crystal	space group	case	method	remark	distance between the Al-Al neighbours that the load stretches most (at 45% tensile strain) [Å]	distance between the Al-Al neighbours that the load stretches most (at 48% tensile strain) [Å]	distance between the Al-Al neighbours that the load stretches most (at 51% tensile strain) [Å]	distance between the Al-Al neighbours that the load stretches most (at 54% tensile strain) [Å]	distance between the Al-Al neighbours that the load stretches most (at 57% tensile strain) [Å]
Al2Pt	No. 225	fluorite type, uniaxial deformation normal to (100), transverse strains held at zero	DFT (r2SCAN)	past the first instability in r2SCAN	4.277	4.365	4.454	4.542	4.631